Calculated properties

LAK on r2SCAN geometries gives an O atom (bonded to 1 In, 1 Ga and 1 Zn; 3.73 Å from the defect) at an O vacancy holding two H (charge 0; as two H on metals; the missing O was bonded to 2 Ga and 1 Zn; nearest metals Zn at 1.8 Å, Ga at 2.0 Å, Ga at 2.2 Å, In at 3.6 Å and Zn at 3.7 Å) in a-InGaZnO4 cooled at a rate of 270 × 10¹² K/s (remark: such values missed their lab check; a learned potential made the glass; includes a lasting rearrangement of the glass) a ¹⁷O quadrupole coupling constant (C_Q) of 4.55 MHz.